Simulation summary

At the r²SCAN+rVV10 level, the reaction SiH2(NEt2)2 → C8H21N2Si* + H* (by C-H scission; SiH2(NEt2)2 = bis(diethylamino)silane) at a full inhibitor layer of (dimethylamino)trimethylsilane (bound by SiMe3(NMe2) → SiC5H14N* + ½ H2; 1.9 per nm²) on Ru (0001), bare (simulation cell cross-section 1.57 nm²) (remark: an unconfirmed saddle; the inhibitors move aside, over an unknown barrier) shows a Bader charge of the reacting Ru atom at the transition state of 0.10 e, a Bader charge of the reacting C atom at the transition state of -0.17 e and a Bader charge of the reacting H atom at the transition state of -0.04 e.